r2SCAN on HSE06 geometries gives Hf-site La adjacent to O-site N (La_Hf–N_O) in monoclinic hafnium(IV) oxide (charge -1, spin 1/2, on the O site with 4 Hf at a mean 2.20 Å, about C1 symmetry, nucleus: Hf with 6 O at 2.04 to 2.32 Å and 1 N at 2.17 Å, 2.17 Å from the atom with the most spin) (remark: this charge is never the stable one) an atomic spin population (Voronoi partitioning) of -0.004 electrons.

r2SCAN on HSE06 geometries predicts that Sc on Si's site next to interstitial C in 4H-SiC (P63mc) (4H polytype, charge -2, spin 1/2, on the quasi-cubic site of Si, about Cs symmetry, nucleus: C with 4 Si at 1.87 to 1.90 Å, 3.04 Å from the atom with the most spin, mean of 2 alike) has an atomic spin population (Voronoi partitioning) of 0.013 electrons.